DFT results

rev-vdW-DF2 predicts that the band of the O-H stretch of weakly hydrogen-bonded OH bonded to Si (the lower in wavenumber of 2 such; 2 modes per cell) at the reacting site before the step O-SiMe3* + Si2Cl6 → O-Si(SiCl3)Cl2* + SiMe3Cl (earlier: SiMe3(NMe2) binds at O-H and loses NMe2 as HNMe2; SiCl3 = trichlorosilyl) on low-cristobalite SiO2(101) (single-silanol coverage: 4.9 nm⁻²) (cell area 1.6 nm²) (remark: not checked against measurements) has a surface-normal component of the infrared intensity per cell of 28 km/mol.